| crystal | space group | system | method | remark | result |
|---|---|---|---|---|---|
| CHNC(CH3)NC* → CNC(CH3)NC* + H* on Ru(10-15) | - | - | RPBE//rev-vdW-DF2 | - | E_a from the adsorbed reactant 0.27 eV |
| EtOH adsorbed on bare AlN(10-10) | - | 1.08 intact molecules per nm² | r2SCAN+rVV10 | at best metastable, as a reacted form is lower in r2SCAN+rVV10 | shortest O-Al bond length between adsorbate and surface 1.90 angstrom; largest-magnitude change in C-O bond length on adsorption (signed) 0.037 angstrom; largest-magnitude change in O-H bond length on adsorption (signed) 0.013 angstrom |
| adsorbate-free (010) face of NiSi (Miller indices referred to the Pnma cell with b shortest) | - | reaction RuO4 → RuO3* + O*, supercell area 1.13 nm², p_gas = 10 Pa | transition-state theory on optB88-vdW//r2SCAN+rVV10 | r2SCAN+rVV10 missed its lab check on sticking probabilities; a higher saddle may lie on the way; a structure isn't fully relaxed; other bonds change too; the slab has a lower form | decadic logarithm of the reverse reaction rate constant, k in s⁻¹, at 250 °C -0.7; log10 of the reaction probability per surface collision at 250 °C 0.0 |
| splitting of chemisorbed SiHF3 into adsorbed SiHF2 and a fluorine adatom on Si-terminated NiSi2(111) | - | - | harmonic transition-state theory on r2SCAN+rVV10//rev-vdW-DF2 | the same calculation in rev-vdW-DF2 missed its lab check on barriers | log10 k_fwd (s⁻¹) at 200 °C 0.3; log10 k_fwd (s⁻¹) at 300 °C 2.2; log10 k_fwd (s⁻¹) at 400 °C 3.6; log10 of the reverse reaction rate per site in s⁻¹ at unit coverages and 300 °C -2.2; log10 of the reactive sticking coefficient at 300 °C -11.2 |
| hydroxylated monoclinic HfO2(-111) with terminal and bridging OH densities of 2.3 and 2.3 nm⁻² respectively | - | band of the Hf-O stretch of OH bonded to two Hf (mixed with the skeletal bend at Hf bonded to three Cl and three O; one mode per cell) at the reacting site before the step O-HfCl3* + H2O → O-HfCl2(OH)* + HCl (earlier: HfCl4 binds at O-H and loses Cl as HCl), lateral cell size 1.3 nm² | r2SCAN+rVV10 | not checked against measurements; less sure, as it couples to atoms that were held | infrared intensity I_⊥ (per cell, field perpendicular to the surface plane) 4.2 km/mol |
| amorphous phase of In-Ga-Zn-O with 1:4:1 cation stoichiometry | - | hydroxyl's O at interstitial H (charge -1; with two electrons trapped on metals) | HSE06 on r2SCAN geometries | such values missed their lab check; a learned potential made the glass; some sites may ionize in a larger cell; some sites include a lasting rearrangement of the glass; most sites are probably less stable than at charge +1 | mean abs(C_Q) of ¹⁷O over 8 sites 6.09 MHz; smallest absolute ¹⁷O NQCC (C_Q) of 8 oxygen sites 4.63 MHz; ¹⁷O C_Q magnitude (max of 8 sites) 7.70 MHz; standard deviation (1σ) of the magnitude of the ¹⁷O quadrupolar coupling constant C_Q over 8 sites 1.10 MHz |
| isolated neutral He–In atom pair | - | lowest state found, impact parameter b = 0, vs. E_cm | scalar-relativistic Hartree-Fock | not checked against measurements | r_min(E = 1 eV) 1.920 angstrom; r_min(E = 3 eV) 1.550 angstrom; r_min(E = 10 eV) 1.212 angstrom; r_min(E = 30 eV) 0.944 angstrom; r_min(E = 100 eV) 0.662 angstrom; r_min(E = 300 eV) 0.4522 angstrom |
| In2O3 (Ia-3) doped with germanium to 9.5×10²⁰ cm⁻³ (3.12% of the indium sites) | - | periodically repeated neutral dopants, site with 6 O neighbors and point symmetry -3, r2SCAN lattice constants of the pristine host, no SOC | HSE06 on r2SCAN geometries | not checked against measurements; another form is close in energy, and other methods may prefer it | VBM shift upon doping, with host-core alignment -0.013 eV; valence-band-edge spectral weight after doping 93 %; fraction of the valence band edge state on germanium 0.1 %; CBM shift upon doping, with host-core alignment -0.201 eV; conduction-band-edge spectral weight after doping 98 %; Ge-projected weight of the conduction-band edge 2.5 % |
| a-Al2O3 slab with 7.2 surface OH per nm² | - | reaction OH* + triazole → C2H2N3* + H2O (triazole = 1,2,4-triazole), supercell area 1.11 nm², p_gas = 10 Pa | transition-state theory on optB88-vdW//r2SCAN+rVV10 | r2SCAN+rVV10 missed its lab check on sticking probabilities; a lower path may exist; includes a surface proton's move; one patch of a glass that a learned potential made; other bonds change too; the slab has a lower form | Arrhenius activation energy at 250 °C, relative to the adsorbed state 1.21 eV; log10 k_fwd (k_fwd in s⁻¹, adsorbed reactant) at 250 °C 0.4 |
| monolayer of NbOBr2 isostructural with NbOI2 | - | at -2% strain along the halogen-bridged axis with the other axis held, in a form with the cell's two metals shifted opposite ways, on the polar form's lattice | r2SCAN meta-GGA | not checked against measurements | energy relative to the polar phase 10.32 meV per 8-atom cell |
| clean NiAl(110) with adsorbed NF3 | - | coverage 1.08 per nm², reacted: split into N (on Al and Ni) and 3 × F (on Al), 3 F-N bonds opened | rev-vdW-DF2 | the same calculation in r2SCAN+rVV10 missed its lab check; other products may be lower | ΔE_ads, reactive, from the gas phase (exothermic < 0) -10.27 eV |
| interstitial O in a non-crystalline In-Ga-Zn mixed oxide (In:Ga:Zn = 1:1:2 by moles of metal) | - | site that forms a peroxide in charge state 0, with one O bonded to Ga at 1.97 and 2.05 Å and the other to Ga at 1.92 Å and Zn at 1.95 Å | HISS | a learned potential made the glass; not checked against measurements, and a related check on crystals missed; a single hole may be bound too weakly; one site in one model; includes a lasting rearrangement of the glass | correlation energy U including structural relaxation -0.99 eV |
| 4H-SiC | P63mc | interstitial Ag | r2SCAN meta-GGA | - | silver Bader net charge at a total defect charge of +2 0.21 e; silver Bader net charge at a total defect charge of +1 0.12 e |
| single Sb atom on free-standing monolayer 1H-WS2 with one S of the top layer substituted by O | - | deposited from above, final relaxed position | r2SCAN+rVV10 | this method missed its lab check | h above the central plane of the sheet 4.16 angstrom |
| Cr-doped monoclinic HfO2 (P21/c) with Cr on 6.25% of cation sites and charge-compensating vacancies on 1.56% of O sites | - | zero pressure, one Hf30Cr2O63 SQS | HSE06 hybrid DFT | not checked against measurements | computed bandgap energy (counting any defect levels) 4.1 eV |
| an O vacancy with added H near the interface of amorphous Al2O3 on amorphous In3GaZn2O8 | - | 0.4 Å into the amorphous Al2O3 from interface 2 | HSE06 hybrid DFT | one site in one model; a nearby site is lower; a lower state of another sort isn't counted; includes a wider rearrangement of the stack; a lower structure may be missing; the passivant doesn't stay bonded at the defect; its depth differs with its charge; not checked against measurements | E_b(H) referenced to H interstitial 5.8 Å inside a-Al2O3, bound > 0, E_F = E_V of a-In3GaZn2O8 -0.26 eV; binding energy (positive if bound) relative to interstitial H 5.8 Å into the amorphous Al2O3, Fermi level at mid-gap of amorphous In3GaZn2O8 -0.26 eV |
| aqueous conversion of [In(HS)(H2O)5]²⁺ (distorted octahedral, singlet) to [In(HS)(H2O)6]²⁺ (pentagonal bipyramidal, singlet) | - | balanced by liquid water; ligand, in any protonation state: sulfide | LC-ωPBE-D3(BJ)/SMD//B3LYP-D4 with no outer waters | not checked against measurements | change in standard Gibbs free energy at 25 °C 23.6 kJ/mol |
| TS of the oxidative addition Ru(CH2CHCH2)2(g) + H2(g) → RuH2(CH2CHCH2)2(g) | - | singlet pathway, elementary step 2 of 2 | ωB97X-D3(BJ) | - | modulus of the imaginary frequency ω‡ 548 cm-1; sum of Hirshfeld charges on the atoms of the first reactant 0.08 e |
| α-cristobalite SiO2(101) with single silanols (one OH per surface Si) at 4.9 per nm² | - | reaction O-H* + AlEt3 → O-AlEt2* + C2H6 (first ligand exchange), 1.63 nm² slab cell | r2SCAN+rVV10 | - | R(H-C) in the transition-state geometry, new bond 1.58 angstrom; R(Al-O) in the transition-state geometry, new bond 1.93 angstrom; TS bond length of the O–H bond that is cleaved 1.12 angstrom; TS bond length of the Al–C bond that is cleaved 2.09 angstrom; lower bound on the TS imaginary frequency 875 cm-1 |
| hexagonal Li3Zn2Sn4 | P63/mmc | crystal structure from r2SCAN | DFT (PBEsol) | - | Sharvin conductance per unit area through the (0001) plane 0.179 ×10¹⁵ S/m²; Sharvin conductance per unit area through the (10-10) plane 0.263 ×10¹⁵ S/m²; Sharvin conductance per unit area through the (11-20) plane 0.259 ×10¹⁵ S/m²; Sharvin conductance per unit area through the (10-11) plane 0.260 ×10¹⁵ S/m² |
| non-crystalline Ga-Zn oxide of metal composition Ga:Zn = 2:1 | - | O atom (bonded to 2 Ga and 1 Zn; to 3 Ga and 1 Zn without the defect; 2.71 Å from the defect) at interstitial H (charge -1; as H on metal; nearest metals Ga at 1.6 Å, Ga at 2.1 Å, Ga at 2.9 Å, Zn at 3.1 Å and Zn at 3.2 Å) | r2SCAN meta-GGA | not checked against measurements; a learned potential made the glass; usually not the lowest form at this charge; includes a lasting rearrangement of the glass; without the cell's charged background, about 0.2 eV higher per unit of positive charge; with the core hole its sign may differ | initial-state O 1s core-level shift (CLS) from the mean O binding energy in the defect-free film -0.07 eV; O 1s binding energy shift in the initial-state approximation, relative to the same atom without the defect -0.08 eV |
| CO adsorbed on the Si-terminated CoSi2(111) surface precovered with 16.1 Si atoms/nm² | - | simulation cell of 1.12 nm² in the surface plane | optB88-vdW//rev-vdW-DF2 | the same calculation in rev-vdW-DF2 missed its lab check on clean surfaces | E_ad (negative = bound) -0.20 eV; weakening of adsorption relative to the clean surface (positive if weaker) 1.25 eV |
| amorphous InGaZnO4 surface with OH at an areal density of 6.9 nm⁻² | - | C atom (bonded to 3 H and N; one of 6 alike) of intact adsorbed HfCp(NMe2)3, surface coverage 0.86 nm⁻² | r2SCAN ΔSCF on r2SCAN+rVV10 geometries | not checked against measurements; one small patch, and a learned potential made the glass; the surface is metastable, as it has a lower form | carbon 1s binding energy relative to that of C bonded to 3 H and one N in cyclopentadienyl tris(dimethylamino)hafnium vapour -0.37 eV; initial-state contribution to the C 1s core-level shift relative to C bonded to 3 H and N in gas-phase HfCp(NMe2)3 0.50 eV; C 1s XPS shift, final-state part (ref. C bonded to 3 H and 1 N in HfCp(NMe2)3 gas) -0.87 eV |
| amorphous Ga-Zn oxide (Ga:Zn = 5:1) | - | O atom (neighbours Ga at 1.80 Å (which has 3 O), Ga at 1.91 Å (5 O), Zn at 1.95 Å (5 O); 2.93 Å from the defect) at an O vacancy holding one H (charge 0; as H on metal; the missing O was bonded to 3 Ga; nearest metals Ga at 1.9 Å, Ga at 1.9 Å, Ga at 2.0 Å, Ga at 3.6 Å and Zn at 3.7 Å) | r2SCAN meta-GGA | not checked against measurements; a learned potential made the glass; this form is never the stable one in HSE06 | isotropic component of the ¹⁷O hyperfine tensor -47.9 MHz; principal ¹⁷O hyperfine coupling constant of smallest magnitude -37.2 MHz; principal ¹⁷O hyperfine coupling constant of intermediate magnitude -37.6 MHz; principal value of A(¹⁷O) with the largest magnitude -69.0 MHz |